At the r2SCAN level, Fe2GaNi9 in #123 (remark: metallic, and in good metals electrons carry most of the heat) shows a Pugh's ratio B/G of 2.01, a longitudinal sound velocity vL of 6.20 km s⁻¹, a transverse sound velocity of 3.39 km s⁻¹, a Debye sound velocity vD of 3.78 km s⁻¹, a Debye temp. of 508 K and a minimum phonon thermal conductivity of 1.5 W/(m·K).

According to r2SCAN, Al4PdPtY2 in #38 has a modulus of rigidity of 57.8 GPa, an elastic modulus (E) of 145 GPa, a Poisson coefficient of 0.26, a theoretical density of 6.41 g/cc, a modulus of hydrostatic compression of 95.5 GPa and a universal anisotropy index (5G_V/GR + KV/KR − 6) of 0.64.

According to r2SCAN+U+rVV10, CoCl2·2H2O in C2/m has an average QTAIM charge of Co of 1.37 e, an average QTAIM charge of O of -1.24 e, an average QTAIM charge of H of 0.63 e and an average QTAIM charge of Cl of -0.69 e.

At the r2SCAN level, the 237Np Mössbauer spectrum of NpSi in #63 shows an average isomer shift relative to NpAl2 of 6 mm/s.

According to r2SCAN+rVV10, VSe2 in C2/m has an E_form of -0.84 eV/atom.

According to r2SCAN, Hf3Sc in #44 has an ε1 at 633 nm of 6.9 and an imaginary part of the dielectric constant at a wavelength of 633 nm of 20.

According to HSE06, ordered inverse spinel Cl4FeLi2 has a calculated band gap of 3.98 eV.

According to r2SCAN+rVV10, C4H8Cl2CuN2O4 in #15 has an energy above hull (E_hull) of 338 meV atom⁻¹, a cohesive energy per atom of 4.14 eV/atom and a theoretical density of 2.16 g/cc.

According to r2SCAN, As2GdPd3 in #12 has a B0 of 131 GPa.

According to r2SCAN, Ga3Mg8Zn2 in #65 has an average volume per atom of 21.0 Å³/atom.

At the r2SCAN level, Sc3Ni2CuAl3 in P-62m shows a calculated band gap of 0.00 eV.

At the r2SCAN level, Ba2Ir3LaO12 in #166 shows a modulus of rigidity of 50.5 GPa, an elastic modulus (E) of 132 GPa, a Poisson coefficient of 0.31, a theoretical density of 7.84 g/cc, a modulus of hydrostatic compression of 113 GPa and a universal anisotropy index (5G_V/GR + KV/KR − 6) of 0.30.